When HfYTaOx glass (Hf:Y:Ta = 56:34:10) is calculated with r2SCAN+rVV10 (remark: a learned potential made the glass; this method failed its lab check; its conductivities tend to be low), the Allen-Feldman thermal conductivity (600 K) is 0.973 W/(m K).
When ZrYOx glass (Zr:Y = 69:31) is calculated with r2SCAN+rVV10 (remark: a learned potential made the glass; this method failed its lab check; its conductivities tend to be low), the Allen-Feldman thermal conductivity (100 K) is 0.505 W/(m K), the Allen-Feldman thermal conductivity (150 K) is 0.709 W/(m K), the Allen-Feldman thermal conductivity (200 K) is 0.851 W/(m K), the Allen-Feldman thermal conductivity (250 K) is 0.947 W/(m K), the Allen-Feldman thermal conductivity (400 K) is 1.09 W/(m K) and the Allen-Feldman thermal conductivity (500 K) is 1.14 W/(m K).
We ran r2SCAN+rVV10 on Si-La-O-N glass (cation ratio Si:La = 78:22, N/(N+O) = 0.35) (remark: a learned potential made the glass; this method failed its lab check; its conductivities tend to be low) and found that its Allen-Feldman thermal conductivity (600 K) is 0.950 W/(m K).
We ran r2SCAN+rVV10 on B0.58N0.42:H glass (31 at.% H, ρ = 2.009 g/cm³) (remark: a learned potential made the glass; this method failed its lab check; its conductivities tend to be low) and found that its Allen-Feldman thermal conductivity (100 K) is 0.381 W/(m K), its Allen-Feldman thermal conductivity (150 K) is 0.615 W/(m K), its Allen-Feldman thermal conductivity (200 K) is 0.827 W/(m K), its Allen-Feldman thermal conductivity (250 K) is 1.01 W/(m K), its Allen-Feldman thermal conductivity (400 K) is 1.40 W/(m K) and its Allen-Feldman thermal conductivity (500 K) is 1.56 W/(m K).